Calculated properties

Ga2LaNi (No. 12) by r²SCAN → B0 90 GPa
Al3Gd2Mn (No. 166) by r²SCAN → B0 74 GPa